Crystal  Space group  Theory  Calculated smallest valence-to-conduction band separation at the same k-point [eV]
BaLu2PdO5  Pnma  HSE06 hybrid DFT  3.40
Cs4Si4Te3Se7  Cc  HSE06 hybrid DFT  2.97